Simulation summary

Calculations on Ta₃Ir₃Ge₂Si (P-62m) with HSE06 hybrid DFT yield a calculated band gap of 0.00 eV.
Calculations on CdCu₃S₃Se (Pmm2) with DFT (PBEsol) yield a calculated band gap of 0.00 eV.
Calculations on V₄N (Pm-3m) ((110) plane strained biaxially by -1%) with HSE06 hybrid DFT yield a calculated band gap of 0.00 eV.
With WC, we obtain for Mg2Ni2Si3 (C2/m) (at 2 GPa) a calculated band gap of 0.00 eV.
With DFT (PBEsol), we obtain for Fe₉Co₂Mn (P4/mmm) a calculated band gap of 0.00 eV.
Calculations on Ca₂RuBiO₆ (C2/m) with HSE12 yield a calculated band gap of 1.14 eV.
Calculations on plutonium (Pu) (Fddd) (+3.6% biaxial strain parallel to (010), zero out-of-plane strain) with TASK yield a calculated band gap of 0.00 eV. In the lab, unstrained Pu (γ, orthorhombic, Fddd) shows a band gap of 0 eV (metallic, no gap).
Calculations on Ba₂HgAs₂ (Cmc2₁) ((001) plane strained biaxially by -1.6%) with evGW@r2SCAN yield a calculated band gap of 0.48 eV.